InGaAl2Se6 [Pm], +4.5% shear strain between [001] and [010] by DFT (PBEsol) → conduction-band effective mass 0.19 m_0